First-principles data

ZrPdSn (space group Pnma)
functional: r²SCAN
DOS at E_F with SOC: 0.12 per eV per atom

Au₅Sn₆ (space group C2/m)
functional: r²SCAN
DOS at E_F with SOC: 0.40 per eV per atom

Zr₆Sn₂C (space group Fm3̄m)
functional: r²SCAN
DOS at E_F with SOC: 0.35 per eV per atom

LaAuSb₂ (space group P4/nmm)
functional: r2SCAN+rVV10
DOS at E_F with SOC: 0.25 per eV per atom

RbTcI₆ (space group C2/m)
functional: r2SCAN+rVV10
DOS at E_F with SOC: 0.39 per eV per atom

BaRh₃Pb₆ (space group Cmcm)
functional: r²SCAN
DOS at E_F with SOC: 0.42 per eV per atom

Sc₂MgHf (space group R3m)
functional: r²SCAN
DOS at E_F with SOC: 0.99 per eV per atom
cohesive energy including spin-orbit coupling: 3.89 eV per atom

Hf₄GaC₂S (space group P6̄m2)
functional: r²SCAN
DOS at E_F with SOC: 0.19 per eV per atom